Simulation summary

Compound	Space group	Case	Method	Result	expt.
NiZr2N3	P21/m	-	r2SCAN	computed smallest direct band-gap energy Eg,dir 0.53 eV	-
langbeinite-type Cs2Mg2O12W3	-	-	r2SCAN	shear modulus μ 30 GPa; E 74 GPa	-
aragonite-type BLaO3	-	-	HSE06	computed Eg 6.7 eV	-
O3Te	R-3m	-	r2SCAN	ρ 5.08 g/cm³; energy relative to competing phases 38 meV atom⁻¹; atomization energy per atom 3.60 eV per atom	O3Te (α): density = 5.08 g/cm³
C3Mo2W	P-62m	species: O2 Si SiC	r2SCAN	negative of the reaction energy for O2 uptake 6.03 eV per molecule; first-step gravimetric O2 capacity 10.6 %; negative of the energy of reaction with solid silicon 0.58 eV per Si atom; mass of Si taken up in step 1 relative to initial sample mass 21.8 %; energy given off on taking up solid SiC 0 eV per formula unit of SiC; first-step gravimetric SiC capacity 0.00 %	-
Ca2DyO6Ta	Pc	-	r2SCAN	electronic contribution to the dielectric constant 3.99; frequency of the lowest-lying optic mode at the zone centre 46 cm-1; wavenumber of the highest vibrational mode at the Brillouin zone center with TO–LO splitting 760 cm-1	-
LaNPt	P42/mmc	-	r2SCAN	ρ 10.47 g/cm³; energy relative to competing phases 209 meV atom⁻¹; atomization energy per atom 5.84 eV per atom; electronic density of states at the Fermi level N(EF) 0.34 per eV per atom	-
Mo2O4Zn	Pmma	-	r2SCAN+U	ρ 6.31 g/cm³; energy relative to competing phases 139 meV atom⁻¹	-
CsPd5SnTe2	P4/mmm	-	a learned potential, on a structure that the potential relaxed and DFT didn't	volume of the MLFF-optimized structure without DFT optimization 22.37 Å3/atom; formation energy from a machine-learning potential on its own relaxed structure without DFT relaxation -0.645 eV per atom; MLIP energy above competing phases (MLIP-relaxed structure, no DFT relaxation) 1 meV atom⁻¹	-
BaLaO8Y4	Pmn21	-	r2SCAN	magnetization M 0.0 μB/atom	-
Ge2NaNi2	I4/mmm	-	r2SCAN	magnetization M 0.0 μB/atom	-
Cd31RhSe8Te24	Cmm2	-	r2SCAN+rVV10	largest local moment 1.58 Bohr magnetons; magnetization 0.00 T; energy gain of the FM state over the most stable alternative spin configuration -8 meV per magnetic atom	-
C14K2Ni3Te4	P6/m	-	r2SCAN	magnetization M 0.0 μB/atom	-
CuLa3O	Cmcm	(010) surface	r2SCAN	r²SCAN adsorption energy of H -0.82 eV; ΔE_ads(CH3) at the r²SCAN level -0.13 eV; atomic hydrogen adsorption energy minus CH3 adsorption energy from the r²SCAN meta-GGA -0.68 eV	-
Cu4MgSc	F-43m	(100) surface	r2SCAN	E_vac − EF 3.9 eV	-
Ge2IrY3	Cmcm	-	r2SCAN	ρ 7.45 g/cm³; energy relative to competing phases 61 meV atom⁻¹; atomization energy per atom 5.48 eV per atom; electronic density of states at the Fermi level N(EF) 0.69 per eV per atom	-